orthorhombic TaWSi4 (Cmmm, #65), (100) face, 4.6 Å film by DFT-PBE -> work function 4.44 eV
FeB (iron monoboride), (001) surface slab, about 8 Å thick, with Co for the outermost Fe by DFT-PBEsol -> work function 5.06 eV
orthorhombic NiFeB2 (Amm2, #38), (010) face, 4.4 Å film by DFT-PBE -> work function 4.70 eV
o-zirconium ruthenium phosphide, (010) face, 5.8 Å film by DFT-PBEsol -> work function 4.13 eV
hexagonal SnMn3 (P63/mmc, #194), (0001) face, 6.4 Å film by DFT-PBEsol -> work function 4.54 eV
orthorhombic NiPdGe2 (Pmn21, #31), (100) face, 5.3 Å film by DFT-PBEsol -> work function 4.43 eV
orthorhombic NiCo2FeB2 (Fmm2, #42), (110) face, 7.2 Å film by optB86b-vdW -> work function 4.85 eV
C54 TiSi2 (Fddd), (010) surface, 8.2 Å film by DFT-PBEsol -> work function 4.56 eV; vs measured: TiSi2 (Fddd): work function = 4 eV
tetragonal InPd2Lu2 (P4/mbm, #127), (100) face, 7.6 Å film by optB88-vdW -> work function 3.06 eV
Hf3Sb (P63/mmc), (0001) surface, 10.3 Å film by DFT-PBE -> work function 4.08 eV
LaMnRuSi2 (I-4m2), (100) surface, 4.1 Å film by DFT-PBEsol -> work function 3.67 eV
AuBe (P213), (001) surface, 7.0 Å film by DFT-PBEsol -> work function 4.93 eV
ordered Hf0.75Ti0.25Se2, Sb_Se defect (site 1 of 4) in a sheet, 1 in 24 by DFT-PBE -> work function 5.39 eV
tetragonal AgRhBaAs2 (I-4m2, #119), (100) face, 4.4 Å film by DFT-PBE -> work function 4.33 eV
MoPt2-type Pt2V, (010) face, 5.7 Å film by DFT-PBE -> work function 4.65 eV
tetragonal CoMnLi2As2 (P-4m2, #115), (001) face, 12.4 Å film by DFT-PBE (remark: doubtful) -> work function 2.93 eV